{"compound": "ordered Rb0.5K1.5In2PbSn", "space_group": "I4mm", "method": "HSE06", "formation enthalpy [eV/atom]": -0.24}
{"compound": "NbCu", "space_group": "Pmmn", "method": "PET-MAD-S 1.6 (machine-learned potential)", "remark": "doubtful: it relaxed to a cell whose proportions differ from the given one's by over 8%", "formation enthalpy [eV/atom]": 0.09}
{"compound": "Cr6Al2GaC3", "space_group": "C2/m", "method": "MS-PBEl", "remark": "doubtful", "formation enthalpy [eV/atom]": 0.00}
{"compound": "SiGe7", "space_group": "Pmm2", "method": "optB88-vdW", "remark": "doubtful: it includes the strain energy of another functional's geometry", "formation enthalpy [eV/atom]": 0.03}